Compound & Symmetry & Functional & Net magnetic moment [μB/atom] \\
\hline
RbKNb₂O₆ & Imm2, #44 & DFT-HSE06 & 0.00 \\
Na₂Ba₂Au₁₂Ga₃ & C2/m, #12 & DFT-r2SCAN & 0.00 \\